[r2SCAN] Ge (germanium) (space group Fd-3m), Frank partial bounding an intrinsic stacking fault, Burgers vector 1/3⟨111⟩, line along ⟨110⟩, fault plane (111), core structure: 5/7 ring, with every atom fourfold, dipole array with cores 17 Å apart (remark: the same calculation in HSE06 missed its lab check; the cell has little or no gap, so it may not be converged; bands overlap or are partly filled): highest occupied electronic state referenced to the bulk valence band edge (bulk Eg = 0.34 eV) = 0.03 eV, energy of the lowest empty state with respect to the top of the bulk valence band, at a bulk energy gap of 0.34 eV = 0.02 eV